DFT results

rev-vdW-DF2 predicts that B migration toward the surface in the Ni-terminated δ-Ni2Si(100) slab (b < a < c, 1.9×10¹⁴ B atoms/cm², outward from the best site 2.15 to 4.3 Å down to the best site in the top 2.15 Å) (remark: not checked against measurements; a host atom moved far off its site; metastable, as a structure with a displaced host atom lies lower; a whole plane shifted sideways, so it may depend on the slab's size) has an overall classical barrier height (ZPE excluded) of 0.55 eV, a ZPE(TS) − ZPE(IS) of 0 eV and a preexponential factor A at 300 °C of 5.8e+12 s⁻¹.
r2SCAN+rVV10 on rescaled rev-vdW-DF2 geometries gives N out-diffusion at the Mo(100) surface (most weakly bound atom of a 5.0 atoms/nm² N adlayer (4 per cell), the rest remaining adsorbed, from its most stable site at a depth of 2.15–4.3 Å to its most stable subsurface site within 2.15 Å of the surface) (remark: not checked against measurements) an overall classical barrier height (ZPE excluded) of 2.30 eV.